Simulation summary

A (101̄0) slab of Ga₂Mn₂Ge (space group P3̄m1) (film 10.6 angstroms in thickness) was studied in PBEsol, where its average nearest-neighbour interatomic distance equals 2.431 angstrom, its film thickness t from the outermost nuclear positions equals 9.330 angstrom and its closest atom–atom distance equals 2.394 angstrom.
A Si-on-Al substitution in Al₂CaTe₄ (space group Cccm) (site fraction 1/12) was studied in PBEsol+D3 (remark: doubtful: it includes the strain energy of another functional's geometry), where its substitution energy E_sub equals 1.7 eV.
Within v2-sregTM, a neutral Ni antisite on the Hf site (14-fold site) in AlNiPdHf (space group P6̄m2) (cell size N_atoms = 32) is found to have a DOS within ~0.4 eV of EF of 0.581 states/eV per atom.
Within r2SCAN+D3(BJ), an ultrathin sheet of VHf₂S₆ (space group R3̄) (layer number N = 1) is found to have a ΔHf of -1.5 eV/atom.
Zr₇LaSi₄ (space group Immm) (close dopant pair) was studied in r2SCAN+SOC, where its DOS within ~0.4 eV of EF equals 0.704 states/eV per atom and its pair interaction energy E_int (negative values indicate attraction) equals -0.235 eV.
Neutral H in an interstitial position in Fe₂CuS₃ (space group Pnma) (24 atoms per supercell, pure elements as reference) was studied in BEEF-vdW (remark: doubtful: it includes the strain energy of another functional's geometry), where its formation energy equals 0.6 eV.
Within MS-PBEl, an I-on-S substitution (site 2 of 3) in ZrS₃ (space group P2₁/m) (site fraction 1/24) (remark: doubtful) is found to have a total magnetic moment per cell of 0.331 Bohr magnetons and a maximum local spin moment of 0.093 Bohr magnetons.
Within HSE06, a neutral Ge vacancy (site 8 of 8) in SnGe2 (space group Pmm2) (24-atom cell, Sn-rich) (remark: doubtful: it includes the strain energy of another functional's geometry) is found to have a formation energy of 1.9 eV.